[ωB97X-D3(BJ)] ligand-exchange pathway from RuHCl3 + BH3 to RuH2Cl2 + BH2Cl in the gas phase (remark: a ground state's spin is unsure): Ru-Cl distance (reacting bond in the first reactant) = 2.16 Å, Ru-Cl Mayer bond order (reacting bond in the first reactant) = 1.07, Hirshfeld charge on the Ru in the first reactant = 0.44 e